Q: What does r2SCAN meta-GGA give for La on Hf's site next to S on O's site in monoclinic HfO2 (space group P21/c) (remark: La_Hf–S_O(+5) may not be converged; the host may rearrange around La_Hf–S_O(+5); a level of La_Hf–S_O may be missing)?
A: The metastable charge-state transition level (4+/5+) referenced to the VBM is 0.88 eV.